Calculated properties

r2SCAN+U run on InMoO4 (Cmmm, No. 65) finished: crystal density = 6.31 g/cm³, decomposition energy (negative if stable) = 8 meV per atom
DFT-r2SCAN run on Sr4Ta25O40 (P2/m) finished: crystal density = 10.42 g/cm³, decomposition energy (negative if stable) = 30 meV per atom, cohesion energy = 7.34 eV atom⁻¹, Fermi-level density of states = 0.14 per eV per atom
DFT-r2SCAN run on RbGdSe2 (R-3m, No. 166) finished: crystal density = 5.30 g/cm³, decomposition energy (negative if stable) = -190 meV per atom, cohesion energy = 4.46 eV atom⁻¹
DFT-r2SCAN run on Ir2Ag (P-3m1, No. 164) finished: crystal density = 18.09 g/cm³, decomposition energy (negative if stable) = 227 meV per atom, cohesion energy = 5.48 eV atom⁻¹, Fermi-level density of states = 0.80 per eV per atom
r2SCAN+U run on TlFeMo2O8 (Pnma) finished: crystal density = 5.10 g/cm³, decomposition energy (negative if stable) = -5 meV per atom
DFT-r2SCAN run on V4W3Al (Im-3m, No. 229) finished: crystal density = 11.32 g/cm³, cohesion energy = 5.93 eV atom⁻¹, Fermi-level density of states = 0.35 per eV per atom
r2SCAN+rVV10 run on LiSc4GeTe4 (I4/m, No. 87) finished: crystal density = 5.19 g/cm³, decomposition energy (negative if stable) = 96 meV per atom, cohesion energy = 4.49 eV atom⁻¹, Fermi-level density of states = 0.31 per eV per atom
DFT-r2SCAN run on D019 Co3Pt (P63/mmc) finished: crystal density = 12.87 g/cm³, decomposition energy (negative if stable) = -49 meV per atom, cohesion energy = 5.08 eV atom⁻¹, Fermi-level density of states = 0.49 per eV per atom